Computed values

r2SCAN molecular dynamics gives the recoil ejection of Si(NH2) from the surface of rearranged form of α-cristobalite SiO2(101) with NH2 (kick along the outward normal to the group Si(NH2) as a whole, which has 3 Si-O bonds to the surface and whose Si lies 2.35 Å below the highest atom, 1.63 nm² cell at 0 K, one trajectory after a recoil of 25.7 eV) a F<sub>restoring</sub> on Si(NH<sub>2</sub>) at t = 5.1 fs of 9.87 eV/Å, a F<sub>restoring</sub> on Si(NH<sub>2</sub>) at t = 10.35 fs of 12.17 eV/Å, a F<sub>restoring</sub> on Si(NH<sub>2</sub>) at t = 16.9 fs of 8.51 eV/Å, a F<sub>restoring</sub> on Si(NH<sub>2</sub>) at t = 24.75 fs of 4.40 eV/Å, a F<sub>restoring</sub> on Si(NH<sub>2</sub>) at t = 33.48 fs of 2.91 eV/Å and a F<sub>restoring</sub> on Si(NH<sub>2</sub>) at t = 43.61 fs of 2.31 eV/Å.